Simulation summary

We ran PBEsol+SOC on NiTaF6 in Fm-3m and found that its magnetization M is 0.1 μB per atom.

We ran PBEsol on Au3AgZn2 in P4/mmm and found that its average volume per atom is 16 Å3/atom.

We ran evGW0@r²SCAN on HfZrPtS6 in Cm (on the lattice of HfZrPtSe6) and found that its computed band gap E_g is 2.4 eV.

When YCoC2 in Amm2 is calculated with LDA, the average volume per atom is 11 Å3/atom.